Compound & Symmetry & Method & Calculated electronic band gap [eV] \\
\hline
GeIBr & F4̄3m & HSE06 & 3.01 \\
Cd₂Ge₃O₈ & C2/m & HSE06 & 3.60 \\